Within LDA, ordered AlTe₀.₅Se₀.₅ (P3m1) is found to have a calculated largest E_g near the Fermi energy of 0.952 eV and a calculated highest occupied to lowest unoccupied eigenvalue gap of 0.952 eV.

Within HSEsol, a Cd_Y center (next to 1 Sn and 5 Te) in yttrium tin telluride (Y₄SnTe₄) (C2/m) (4.17% Cd) is found to have a D(E) averaged from about 0.4 eV below to about 0.4 eV above E_F of 0.114 states/eV per atom.

Within r2SCAN, a 2D sheet of As1 Bi1 Se3 is found to have an E_vac − E_VBM of 5.9 eV.

ordered Mg₀.₇₅Zn₀.₂₅Au (P4/mmm) was studied in PET-OMAD-S (machine-learned potential), where its V/N equals 17 Å^3/atom.